Relaxed structures from a DFT study of the aqueous cleavage of the Si-O bond of SiF3-OSiH3 (a cluster model of SiO2) by water; 2 further explicit waters

They can include metastable forms and fragments. Learned potentials proposed many of the starting structures.

The reactants' complex (3 F, 9 H, 4 O and 2 Si atoms, singlet), relaxed in B3LYP-D4 in a continuum of water:
18
pbc="F F F"
F -0.148 -2.366 2.467
Si 0.307 -1.759 1.062
F 0.982 -2.985 0.314
F 1.419 -0.702 1.458
O -0.985 -1.176 0.362
Si -1.777 -0.639 -1.001
O -0.189 2.134 1.688
O 1.39 -0.645 -1.291
O 1.407 2.007 -0.578
H -1.398 0.762 -1.27
H -1.449 -1.516 -2.144
H -3.22 -0.727 -0.687
H -1.049 1.691 1.605
H 0.257 1.661 2.408
H 1.209 -0.753 -2.235
H 1.406 0.331 -1.135
H 0.809 2.062 0.205
H 1.027 2.619 -1.227

The products' complex (3 F, 9 H, 4 O and 2 Si atoms, singlet), relaxed in B3LYP-D4 in a continuum of water:
18
pbc="F F F"
F 2.422 2.515 -1.077
Si 1.789 1.193 -0.383
F 2.198 -0.279 -0.925
F 2.974 1.168 0.786
O -1.496 -0.494 0.745
Si -1.419 -1.692 1.894
O -1.149 -0.652 -1.947
O 0.533 1.342 0.686
O 0.563 1.205 -1.784
H -1.536 -1.12 3.258
H -2.558 -2.595 1.618
H -0.141 -2.441 1.794
H -1.384 -0.762 -0.993
H -0.761 -1.497 -2.223
H -0.803 0.212 0.763
H 0.803 1.432 1.614
H -0.123 0.427 -1.878
H 0.088 2.038 -1.947

An intermediate (3 F, 9 H, 4 O and 2 Si atoms, singlet), relaxed in B3LYP-D4 in a continuum of water:
18
pbc="F F F"
F 0.951 -0.192 -0.724
Si -0.459 -0.987 -1.324
F 0.479 -1.658 -2.485
F -1.785 -1.871 -1.891
O -1.197 0.453 -1.649
Si -0.827 2.048 -1.442
O 1.897 0.718 1.634
O -0.608 -1.723 0.189
O 0.238 -0.973 2.445
H 0.367 2.427 -2.235
H -1.995 2.826 -1.92
H -0.589 2.357 -0.012
H 1.728 0.52 0.687
H 2.822 0.47 1.796
H -0.136 -1.296 1.526
H -1.357 -2.336 0.262
H -0.489 -0.54 2.929
H 0.961 -0.244 2.213

An intermediate (3 F, 9 H, 4 O and 2 Si atoms, singlet), relaxed in B3LYP-D4 in a continuum of water:
18
pbc="F F F"
F 0.188 1.697 0.374
Si 0.625 0.178 0.978
F 1.15 -1.358 1.394
F 1.962 0.832 1.651
O -0.736 0.043 1.893
Si -2.063 0.982 2.191
O 0.66 -0.351 -0.667
O 0.049 1.002 -2.729
O 1.317 -2.649 -1.53
H -2.912 0.233 3.146
H -1.67 2.278 2.795
H -2.825 1.228 0.943
H 0.652 1.749 -2.872
H 0.932 -1.301 -0.963
H 0.404 0.243 -1.471
H -0.834 1.402 -2.666
H 2.259 -2.836 -1.383
H 0.846 -3.372 -1.084

An intermediate (3 F, 9 H, 4 O and 2 Si atoms, singlet), relaxed in B3LYP-D4 in a continuum of water:
18
pbc="F F F"
F 0.444 -1.246 -1.187
Si -1.025 -0.545 -1.08
F -1.707 -1.696 -2.079
F -1.882 -1.054 0.201
O -0.26 0.73 0.027
Si -0.2 2.413 -0.196
O -1.469 0.729 -2.02
O 0.836 -0.153 2.064
O 1.794 -2.456 1.076
H 0.535 2.732 -1.435
H 0.549 2.894 0.986
H -1.564 2.974 -0.202
H -1.952 0.523 -2.834
H 0.199 0.349 0.921
H 0.187 -0.349 2.758
H 1.233 -1.03 1.801
H 1.521 -2.286 0.157
H 2.761 -2.529 1.04
